monoclinic Al2TeSe2 [Cc]
functional: r2SCAN+rVV10
shear modulus: 21 GPa
Young's modulus: 53 GPa

Zr5Al [Cmmm]
functional: DFT (r2SCAN)
shear modulus: 37 GPa
Young's modulus: 99 GPa

monoclinic CdCoP2O7 [C2]
functional: r2SCAN+U
shear modulus: 50 GPa
Young's modulus: 133 GPa

rhombohedral Li3Nb3TeO12 [R3]
functional: DFT (r2SCAN)
shear modulus: 86 GPa
Young's modulus: 208 GPa

rhombohedral RbK2Au3P2 [R-3m]
functional: r2SCAN+rVV10
shear modulus: 12 GPa
Young's modulus: 33 GPa

SrPtZn [Pnma]
functional: DFT (r2SCAN)
shear modulus: 30 GPa
Young's modulus: 79 GPa

Ba5Sb3O [I4/mcm]
functional: r2SCAN+rVV10
shear modulus: 21 GPa
Young's modulus: 52 GPa

cubic SrAuGa [P213]
functional: DFT (r2SCAN)
shear modulus: 12 GPa
Young's modulus: 33 GPa

Ca4ZnO5 [I4]
functional: DFT (r2SCAN)
shear modulus: 69 GPa
Young's modulus: 174 GPa

orthorhombic ScTi2N [Cmmm]
functional: r2SCAN+rVV10
shear modulus: 76 GPa
Young's modulus: 190 GPa

monoclinic SrGeSe2 [P21/c]
functional: DFT (r2SCAN)
shear modulus: 13 GPa
Young's modulus: 35 GPa

KAlO2 [Fd-3m]
functional: DFT (r2SCAN)
shear modulus: 41 GPa
Young's modulus: 108 GPa

tetragonal FeCrTeO6 [P42nm]
functional: DFT (r2SCAN)
shear modulus: 105 GPa
Young's modulus: 270 GPa

cubic LiPd7 [Fm-3m]
functional: DFT (r2SCAN)
shear modulus: 58 GPa
Young's modulus: 156 GPa

orthorhombic CaZr3O [Cmcm]
functional: DFT (r2SCAN)
shear modulus: 43 GPa
Young's modulus: 108 GPa

tetragonal Ag2MgSiS4 [I-42m]
functional: DFT (r2SCAN)
shear modulus: 18 GPa
Young's modulus: 49 GPa

Y2PdSe [R-3m]
functional: r2SCAN+rVV10
shear modulus: 30 GPa
Young's modulus: 79 GPa

monoclinic Li11TiSb5 [Cm]
functional: DFT (r2SCAN)
shear modulus: 24 GPa
Young's modulus: 58 GPa

VAu5 [C2/m]
functional: DFT (r2SCAN)
shear modulus: 33 GPa
Young's modulus: 92 GPa

NaGa4 [I4/mmm]
functional: DFT (r2SCAN)
shear modulus: 27 GPa
Young's modulus: 68 GPa

monoclinic Mg2TiO4 [C2/m]
functional: DFT (r2SCAN)
shear modulus: 58 GPa
Young's modulus: 153 GPa

tetragonal MgZnPtO4 [P4122]
functional: DFT (r2SCAN)
shear modulus: 66 GPa
Young's modulus: 176 GPa

yttrium scandium gallium garnet (Y3Sc2Ga3O12)
functional: DFT (r2SCAN)
shear modulus: 82 GPa
Young's modulus: 210 GPa
experiment: Y3Sc2Ga3O12 (garnet, Ia-3d): Young's modulus = 218 GPa (single crystal, Nd,Cr-doped laser crystal)

orthorhombic BaCdO2 [Pnma]
functional: r2SCAN+rVV10
shear modulus: 42 GPa
Young's modulus: 111 GPa

Ti3NbO8 [P2/m]
functional: r2SCAN+rVV10
shear modulus: 106 GPa
Young's modulus: 275 GPa

Ni2CoO4 spinel [Fd-3m]
functional: DFT (r2SCAN)
shear modulus: 72 GPa
Young's modulus: 195 GPa

trigonal BaMn2Bi2 [P-3m1]
functional: DFT (r2SCAN)
shear modulus: 22 GPa
Young's modulus: 55 GPa

kotulskite (PdTe)
functional: DFT (r2SCAN)
shear modulus: 19 GPa
Young's modulus: 54 GPa

orthorhombic Mg2GeO4 [Pnma]
functional: DFT (r2SCAN)
shear modulus: 74 GPa
Young's modulus: 186 GPa
experiment: shear modulus = 72 GPa (olivine, single crystal, 298 K, isotropic average)

tetragonal Ca2FeO3Br [P4/nmm]
functional: DFT (r2SCAN)
shear modulus: 29 GPa
Young's modulus: 71 GPa

tetragonal MgCdZn2S4 [I-4]
functional: r2SCAN+rVV10
shear modulus: 25 GPa
Young's modulus: 67 GPa

hexagonal TiFeAs [P-62m]
functional: DFT (r2SCAN)
shear modulus: 87 GPa
Young's modulus: 220 GPa